Ba$_{2}$SrAs$_{2}$ (P$\bar{3}$m1, No. 164)
functional: r²SCAN
electron effective mass: 0.42 m0

ordered ScIn$_{0.5}$Ga$_{0.5}$S$_{3}$ (Pm, No. 6)
functional: optB88-vdW
remark: doubtful
electron effective mass: 0.91 m0

PtSeO$_{4}$ (I$\bar{4}$, No. 82)
functional: PBEsol
electron effective mass: 0.68 m0

Cs3ScF6 (I4/m)
functional: PBEsol
electron effective mass: 0.46 m0

AlAsSiSe (P3m1, No. 156)
functional: r²SCAN+D4
electron effective mass: 0.49 m0

CsAcTe$_{2}$ (P6$_{3}$/mmc, No. 194)
functional: r²SCAN
electron effective mass: 0.52 m0

Tl$_{3}$In$_{2}$Cl$_{2}$Br$_{3}$ (Cm, No. 8)
functional: optB88-vdW
remark: doubtful
electron effective mass: 0.32 m0

NaCuS (P6$_{3}$/mmc, No. 194)
functional: vdW-DF-cx
electron effective mass: 0.14 m0

SrPbTeO$_{6}$ (P312, No. 149)
functional: r²SCAN
electron effective mass: 0.44 m0

ordered Mg$_{0.25}$Hg$_{0.125}$Zn$_{0.625}$Se (P3m1, No. 156)
functional: r²SCAN+rVV10
electron effective mass: 0.13 m0

YNbO4 (P2/c)
functional: MS-B86bl
electron effective mass: 2.00 m0

Cs$_{2}$PbSe$_{2}$O$_{8}$ (R$\bar{3}$m, No. 166)
functional: rVV10
electron effective mass: 0.62 m0

CuAgCdSnS$_{2}$Te$_{2}$ (C2, No. 5)
functional: HISS
electron effective mass: 0.14 m0

Cd$_{5}$ZnS$_{2}$Te$_{4}$ (P3m1, No. 156)
functional: r²SCAN+SOC
electron effective mass: 0.10 m0

Mg$_{3}$Sc$_{2}$O$_{6}$ (R3m, No. 160)
functional: LDA
electron effective mass: 0.78 m0

Lu$_{4}$N$_{2}$Te$_{2}$Se (C2/m, No. 12)
functional: PBEsol
electron effective mass: 0.44 m0